Computed values

1. SrRh2As2 in No. 139: r2SCAN resistivity–mean free path product along the worst axis 17.0 ×10⁻¹⁶ Ω m²
2. LaNiCuAl5 in No. 44: r2SCAN resistivity–mean free path product along the worst axis 18.5 ×10⁻¹⁶ Ω m²
3. CaYPdGa in No. 38: r2SCAN resistivity–mean free path product along the worst axis 18.1 ×10⁻¹⁶ Ω m²
4. Zn3In in Cmcm: r2SCAN resistivity–mean free path product along the worst axis 13.8 ×10⁻¹⁶ Ω m²